## clean α-Al2O3(0001) slab, F atom (bonded to Ta, and to Al of the surface; one of 3 alike) of intact adsorbed TaF5, adsorbate coverage of 0.73 per nm²
HSE06 ΔSCF on r2SCAN+rVV10 geometries results
remark: not checked against measurements
F 1s BE shift from the 5-atom average of F bonded to Ta in gas-phase TaF5: -1.80 eV

## the aqueous cleavage of the In-As bond of In(OH)2(H2O)-AsH2 (a cluster model of InAs) by HF2⁻, 3 further explicit waters, etchant at 1 mol/L, a path on which the metal first binds the new group
PBE0-D3(BJ)/SMD//B3LYP-D4 results
remark: this method missed its lab check; includes the metal's uptake of water; the metal may hold too few waters
free energy of intermediate 1 (bond not yet cleaved, new ligand other than water bound to the metal) at 25 °C with respect to the separated reactants: -26.3 kJ mol⁻¹

## interstitially incorporated Co in amorphous SrTiO3, charge state 0, averaged over the lowest-energy site in each cell
r²SCAN results
remark: not checked against measurements; a learned potential made the glass
solution energy relative to bulk Co: 1.99 eV
insertion energy relative to an isolated Co atom: -2.64 eV

## Int-1 on the aqueous F⁻ pathway breaking the Si-N bond of the cluster SiF3-N(SiH3)2 (model of silicon nitride), 2 further explicit waters, etchant at 1 mol/L, associative path; at this point: adduct
B3LYP-D4/C-PCM results
Si–N distance to the leaving group: 1.734 Å

## O/Ir(111) at θ = 1/4 ML, fcc hollow sites, (2×2), band of the bend of CH bonded to two C and Ru (the 3rd highest in wavenumber of 7 such; one mode per cell) at the reacting site after the step RuCp2 → C10H9Ru* + H* (RuCp2 dissociates at a C-H bond of a ring), computational cell 1.0 nm² in area
r2SCAN+rVV10 results
remark: not checked against measurements; the product may have lower forms
integrated IR absorption intensity per cell, polarised along the surface normal: 0.0 km/mol

## 4H-silicon carbide, silver incorporated on the silicon sublattice, 4H polytype, charge 0, spin 3/2, on the hexagonal site of Si, about C3v symmetry, nucleus: Si with 4 C at 1.85 to 1.88 Å, 3.12 Å from the atom with the most spin, mean of 3 alike
PBEsol on HSE06 geometries results
remark: the isotropic part lacks core polarization
isotropic hyperfine interaction with the ²⁹Si nucleus: 2.43 MHz
²⁹Si anisotropic HFCC A_aniso (A∥ = A_iso + 2A_aniso): -0.25 MHz

## silicon (Si), tellurium substitutional adjacent to a selenium substitutional, charge +1, spin 1/2, about C3v symmetry, nucleus: Si with 4 Si at 2.35 to 2.36 Å, 3.68 Å from the atom with the most spin, mean of 6 alike
DD-PBE0 on HSE06 geometries results
remark: probably depends on the cell's size; sensitive to the k-mesh
net unpaired spin inside the atomic Voronoi polyhedron: 0.011 electrons

## antiparallel bilayer of GaSe-type AlSe on PtSe2 in AbC CbbC stacking, stacking order: bottom → top, anions: uppercase, in-plane lattices: strained to match
rev-vdW-DF2 results
remark: not checked against measurements; sensitive to the choice of valence shells
energy relative to AbC AccA stacking: 79.21 meV per unit cell
interlayer distance between facing atomic planes: 3.800 Å

## diamond (carbon), beryllium substitutional adjacent to a beryllium substitutional, charge 0, spin 1, about C3v symmetry, nucleus: C with 4 C at 1.51 to 1.55 Å, 1.51 Å from the atom with the most spin, mean of 3 alike
r2SCAN on HSE06 geometries results
remark: in a test radical the isotropic part was over 25% off the all-electron value
carbon-13 contact hyperfine coupling: -5.28 MHz
¹³C anisotropic hyperfine parameter b (A∥ = a + 2b): 0.71 MHz

## amorphous In-Ga oxide (In:Ga = 2:1), In atom (bonded to 6 O at 2.10 to 2.56 Å), defect-free, quenched sample 7
HSE06 on r2SCAN geometries results
remark: such values missed their lab check, which had only other elements; a learned potential made the glass; the sign means little, as η is near 1
¹¹⁵In nuclear quadrupole coupling constant (C_Q): 234 MHz

## gas-phase dissociation HfCl2(OiPr) → HfCl2 + OiPr
CCSD(T)//ωB97X-D3(BJ) results
remark: not checked against measurements; spin-contaminated
BDE at 0 K: 5.39 eV

## CH3N* → CH3* + N* step on Al-terminated D0₂₃-ZrAl3(110)
optB88-vdW//rev-vdW-DF2 results
remark: the same calculation in rev-vdW-DF2 missed its lab check
energy barrier for the surface reaction from the adsorbed initial state: 1.63 eV

## bare CoSi2(111), ending in a Si-Co-Si trilayer, C atom (bonded to H and 2 C; one of 4 alike) of intact adsorbed HfCp(NMe2)3, coverage 0.91 per nm²
r2SCAN ΔSCF on r2SCAN+rVV10 geometries results
remark: its lab check passed, but had no case like this; partly dissociated, with a bond stretched by over 18%; the hole is probably overscreened in this small cell; a charge-transfer final state, so the main line may lie higher
C 1s core-level binding energy (CLBE, Fermi-level reference, aligned to one measured peak): 284.01 eV

## m-hafnium oxide, hydrogen interstitial defect adjacent to tungsten incorporated on the hafnium sublattice, spin magnetic moments of 1 and 2 μB in charge states +2 and +1, respectively, metastable in charge state +1
HSE06 results
remark: the pair isn't bound at some charges; such values missed their lab check
emission linewidth at 0 K for electron capture by the +2 charge state: 0.56 eV

## magnesium oxide (MgO), titanium incorporated on the magnesium sublattice adjacent to boron incorporated on the magnesium sublattice, charge +2, spin 1/2, about C1 symmetry, nucleus: O with 5 Mg at 2.09 to 2.16 Å and 1 Ti at 2.10 Å, 2.1 Å from the atom with the most spin
DD-PBE0 on HSE06 geometries results
isotropic hyperfine parameter a for ¹⁷O: 0.63 MHz
anisotropic part b of the ¹⁷O hyperfine interaction (A∥ = a_iso + 2b): -3.57 MHz
nuclear quadrupole coupling constant of ¹⁷O: 0.49 MHz
net unpaired spin inside the atomic Voronoi polyhedron: 0.025 electrons

## gaseous Ta(NtBu)F, name: (tert-butylimido)fluorotantalum
binary-encounter-Bethe (BEB) theory on G0W0 levels//ωB97X-D3(BJ) results
remark: not checked against measurements; spin-contaminated
⟨σ_ion v⟩ for Maxwellian electrons at kT_e = 2 eV: 1.2e-15 m³/s
⟨σ_ion v⟩ for Maxwellian electrons at kT_e = 3 eV: 6.8e-15 m³/s
⟨σ_ion v⟩ for Maxwellian electrons at kT_e = 5 eV: 3.5e-14 m³/s
⟨σ_ion v⟩ for Maxwellian electrons at kT_e = 10 eV: 1.6e-13 m³/s

## rutile-phase TiO2 containing 1 Pb in place of Ti and 2 F in place of O per 16 formula units, lowest-energy configuration found, relaxed to zero stress, space group C2, ideal rutile axes with a ≤ b, single domain at 0 K and constant strain
PBEsol results
remark: the same calculation in r2SCAN+rVV10 missed its lab check; the rutile cell can't hold a distortion that may lower it; the cell is polar, so this may be a frozen ferroelectric's response; the gap is narrow, which makes responses unsure; undoped rutile TiO2 comes out much too soft
large-signal ε_r (E ∥ c, ±1 MV/cm): 230
field-induced polarization at 1 MV/cm along the c axis: 20.25 μC/cm²
energy storage density at 1 MV/cm along c: 8.17 J/cm³

## cell of 16 CaO formula units in the NaCl structure with 8 Be substituting for Ca, one SQS supercell relaxed to zero stress, P1 symmetry, pseudocubic a ≤ b ≤ c
PBEsol on r2SCAN+rVV10 geometries results
remark: not checked against measurements; the rock-salt cell is probably only metastable; the rock-salt cell is partly reconstructed
site-averaged aa component of the Be Born effective charge tensor: 1.60 e
mean Born effective charge Z*_bb of Be: 1.58 e
⟨Z*_cc⟩ of Be: 1.84 e
site-averaged aa component of the Ca Born effective charge tensor: 2.29 e
mean Born effective charge Z*_bb of Ca: 2.31 e
⟨Z*_cc⟩ of Ca: 2.35 e

## single adatom of In at a step of type A (square microfacet) on Ru(0001)
PBEsol results
d_NN(Ru) at the step foot: 2.77 Å
adatom Bader charge at the step's foot: 0.34 e
magnitude of the Hirshfeld spin moment at the step's foot: 0.00 μ_B

## α-GeSe (Pnma), Pt on Ge's site
r2SCAN+rVV10 with HSE06 band edges results
ZPL of the conduction-band-to-defect transition (initial charge state -1): 0.82 eV
Franck–Condon shift for electron capture at charge -1: 0.15 eV
average vibrational quantum for electron capture by a centre of charge -1: 15 meV
lower bound to the Huang-Rhys S factor for electron capture at a centre in charge state -1: 9.7
classical energy barrier to non-radiative electron capture by the defect in charge state -1: 0.76 eV
emission linewidth at 300 K for electron capture by the -1 charge state: 0.21 eV

## amorphous InGaZnO4 (cooled at 270 K/ps), Ga atom (bonded to 4 O; 3.41 Å from the defect) at an O vacancy with one H 2.7 Å away (charge -1; as H on metal; the missing O was bonded to 1 In, 1 Ga and 1 Zn; the metals nearest to the vacant site are In at 1.3 Å, Ga at 1.6 Å, Zn at 2.7 Å, In at 3.1 Å and Ga at 3.4 Å)
r²SCAN results
remark: such values missed their lab check; a learned potential made the glass; metals trap two of the electrons, and in HSE06 such forms are almost never as stable as charge +1
NQCC C_Q for Ga-71: -12.4 MHz
asymmetry parameter of the nuclear quadrupole interaction: 0.38

## surface decomposition of CH2NH2* to CH2NH* + H* on the Al termination of Ni2Al3(10-11)
RPBE//rev-vdW-DF2 results
energy barrier for the surface reaction from the adsorbed initial state: 1.13 eV

## α-cristobalite SiO2(101) with a single-silanol density of 4.9 nm⁻², band of the antisymmetric C-H stretch of CH3 bonded to Al (4 modes per cell) at the reacting site after the step O-SiMe3* + AlMe3 → O-AlMe2* + SiMe4 (earlier: SiMe3(NMe2) binds at O-H and loses NMe2 as HNMe2), computational cell 1.6 nm² in area
rev-vdW-DF2 results
remark: such values missed their lab check in r2SCAN+rVV10; the product may have lower forms
intensity-weighted centroid of the harmonic frequencies: 2979 cm-1

## interstitially incorporated Bi in amorphous La2O3, charge: +1, configurational average over supercells
HSE06 on r2SCAN geometries results
remark: not checked against measurements; a learned potential made the glass; a lower path may be missing; a saddle is unconfirmed; the glass settles at the lowest site, which raises the barrier
effective migration barrier over 10 Å, measured from the lowest site: 6.57 eV

## ligand-exchange pathway from BBr3 + Al(C2H5)3 to BBr2CH2CH3 + Al(C2H5)2Br in the gas phase
r2SCAN-D4//ωB97X-D3(BJ) results
remark: not checked against measurements
298 K reaction enthalpy: -137.5 kJ mol⁻¹

## fragmentation of adsorbed SiH3Cl into adsorbed SiH2Cl and one hydrogen adatom on the Si-terminated (111) face of C54 TiSi2 precovered with bromine at an areal density of 8.8 atoms/nm², slab area 1.36 × 10⁻¹⁴ cm² per cell
harmonic transition-state theory on RPBE//rev-vdW-DF2 results
remark: the surface itself rearranges; the layer rearranges into a lower form than its reference; the layer has a lower arrangement that the search missed; the barrier may be too high, as the path starts above the reactants' lowest state; counts from the reactant's rearranged layer; the top may be too high, as its layer is in a higher form than the reactant's; the search may have missed a lower arrangement of the layer; may include a further rebuilding of the surface; the layer is metastable; the reactant is unbound in this method, so this means little
lg(k_fwd/s⁻¹) at 200 °C: -17.6
lg(k_fwd/s⁻¹) at 300 °C: -12.6
lg(k_fwd/s⁻¹) at 400 °C: -9.0

## amorphous In-Ga oxide (In:Ga = 3:1), In atom (bonded to 6 O; 3.80 Å from the defect) at an O vacancy with one H 2.3 Å away (charge -1; as H on metal; the missing O was bonded to 3 In; the metals nearest to the vacant site are In at 1.3 Å, In at 2.0 Å, In at 2.5 Å, In at 3.7 Å and In at 3.8 Å)
LAK on r2SCAN geometries results
remark: such values missed their lab check, which had only other elements; a learned potential made the glass; the structure isn't a minimum in HSE06; it may ionize in a larger cell; metals trap two of the electrons, and in HSE06 such forms are almost never as stable as charge +1
¹¹⁵In nuclear quadrupole coupling constant (C_Q): 158 MHz

## bare Rh(111), band of the symmetric Rh-C stretch of CH3 bonded to three Rh (one mode per cell) at the reacting site after the step InMe3 → InMe2* + Me*, 1.0 nm² cell
rev-vdW-DF2 results
remark: the product may have lower forms
average length of the bonds undergoing the stretching vibration: 2.260 Å

## one extra Be atom in 7% F fluorosilicate glass (SiOF), charge state +1, averaged over the lowest-energy site in each cell
r²SCAN results
remark: the glass is a bond-switching model
net atomic charge of Be from Bader analysis: 1.77 e
net magnetic moment (spin): 1 μ_B

## Ge-Ge scission by HF2⁻(aq) (Ge model cluster: Ge(GeH3)(OH)2-GeH3), 1 M etchant, 3 more waters treated explicitly, associative channel
ωB97M-V/C-PCM//B3LYP-D4 results
remark: this method missed its lab check; ωB97M-V's barriers for Ge and SiGe are far above those from measured etch rates
activation free energy at 25 °C (largest rise from the reactants or any earlier minimum): 108.3 kJ mol⁻¹
log10 k (Eyring, per bond, k in s⁻¹, 25 °C, 1 M etchant): -6.2

## interstitial H near the interface of orthorhombic HfO2(100) on amorphous SiO2, 4.0 Å into the orthorhombic HfO2 from interface 2, bonded to 1 O at charge +1, bonded to 3 Hf at charge -2
r²SCAN results
remark: one site in one model; one charge is only metastable; its depth differs with its charge; the same calculation in HSE06 missed its lab check
thermodynamic transition level (-1/-2) with respect to the valence band maximum of orthorhombic HfO2: 5.33 eV

## AgCl(100), top Ag atom (originally bonded to 4 Cl) carrying 1 DME (DME = 1,2-dimethoxyethane), 1.81 nm² cell
r2SCAN+rVV10 results
remark: the whole slab distorted, so it may not be the real surface
Bader partial charge on the silver atom: 0.63 e
total ligand charge by Bader partitioning: 0.04 e
outward displacement Δz of the silver atom: 0.18 Å
shortest bond length between the Ag atom and the surface: 2.68 Å
no. of Ag-surface bonds left: 4